Simulation summary

r2SCAN shifted to the HSE06 gap gives Sr3Pt2O6 (space group No. 15) a refractive index at 589 nm (at 36° from c) of 2.13, a refractive index at 589 nm (along b) of 2.17 and a refractive index at 589 nm (at 35° from a) of 2.32.
r2SCAN meta-GGA gives Ca2Cu3ZnP4 (space group No. 115) an electrons per atom (filled shells, Cu 3d) of 9.7, a band centre from the Fermi level (filled shells, Cu 3d) of -3.72 eV, an electrons per atom (filled shells, Zn 3d) of 10, a band centre from the Fermi level (filled shells, Zn 3d) of -8.17 eV, an electrons per atom (filled shells, P 3p) of 4.3 and a band centre from the Fermi level (filled shells, P 3p) of -4.03 eV.
r2SCAN meta-GGA predicts that Sr2CuIn3 (space group No. 8) has a reflectance (450 nm) of 53 %, a reflectance (550 nm) of 60 %, a reflectance (633 nm) of 59 % and a reflectance (650 nm) of 58 %.
r2SCAN+rVV10 shifted to the HSE06 gap gives SrGe2F6 (space group No. 12) a refractive index at 589 nm (along c) of 1.59, a refractive index at 589 nm (along b) of 1.65 and a refractive index at 589 nm (perpendicular to the bc plane) of 1.76.